Simulation summary

compound  case  method  shortest bond from adsorbate N to surface Ru [Å]  N-O bond length within the adsorbate [Å]
NO on acac-precovered Ru(0001) (2.5 acac/nm²)  1.59 nm² cell, acac: acetylacetonate  rev-vdW-DF2  2.02  1.24